Compound; Symmetry; System; Theory; Remark; Result; measured
HfCoIr2Si4; Pm; -; GGA-PBE; -; near-Fermi-level density of states (DOS, window half-width ≈ 0.2 eV) 0.365 states/eV per atom; -
RhSn; P63/mmc; -; GGA-PBE; without LO-TO splitting; ω_max(Γ) 196 1/cm; -
Pd3NiGe2Si2; Pm; -1% biaxial strain in the (001) plane; MACE-MPA-0 (machine-learned potential); -; cell volume per atom 14.7 Å^3/atom; -
cubic perovskite PbGeO3; -; -; r²SCAN; -; theoretical bandgap 0.18 eV; PbGeO3 (phase not stated): optical gap 3.94 eV (powder, nanostructure, flower-like microstructures of nanorods 100-300 nm wide, optical absorption edge)
LiCu3In2; P-3m1; -; r²SCAN; -; near-Fermi-level density of states (DOS, window half-width ≈ 0.4 eV) 0.359 states/eV per atom; -
Mg4Zn3O7; R-3m; +2.25% uniaxial strain along [0001]; MACE-MPA-0 (machine-learned potential); -; cell volume per atom 10.0 Å^3/atom; -
Sc2O2S; I4/mmm; -; rSCAN; -; hole effective mass mh* harmonically averaged over directions 0.638 m_e; -
Ge7C; P3m1; -; MACE-MPA-0 (machine-learned potential); -; compression modulus 66 GPa; -
SrNiPt; Imma; -; SevenNet-0 (machine-learned potential); -; compression modulus 98 GPa; -
ordered Sn0.25Si0.75; R3m; -; GGA-PBEsol; -; "Hill-averaged shear modulus GH 47.06 GPa; Young's modulus E in the Hill approximation 116.2 GPa; C11 141.2 GPa; C12 41.56 GPa; C13 34.30 GPa; C33 154.0 GPa"; -
wurtzite BeSe; -; -1.5% biaxial strain in the (0001) plane; GGA-PBEsol; -; (0001) out-of-plane strain 0.537 %; -
ordered Sc0.75In0.125Al0.125N; Pmmm; -; GGA-PBEsol; -; hole effective mass mh* harmonically averaged over directions 0.359 m_e; -
Cd4Mg2S5Te; P3m1; -; PET-MAD-S 1.6+D3(BJ) (machine-learned potential); -; formation energy -1.03 eV atom⁻¹; -
ordered Sc0.8In0.2N; R-3m; -; PET-OMAD-S (machine-learned potential); without LO-TO splitting; ω_max(Γ) 640 1/cm; -
LuSi2; P6/mmm; +1.5% biaxial strain in the (0001) plane, other dimensions held; GGA-PBE; -; "average nearest-neighbor distance ⟨dNN⟩ 2.619 Å; minimum first-shell coordination distance d_min of Lu 3.056 Å; maximum distance from Lu to its first-shell neighbors 3.056 Å"; -
Li2SO4; Cmcm; -; revPBE; doubtful: it includes the strain energy of another functional's geometry; formation energy -1.66 eV atom⁻¹; Li2SO4 (monoclinic, P21/c): formation enthalpy -1436 kJ/mol, or -2.126 eV/atom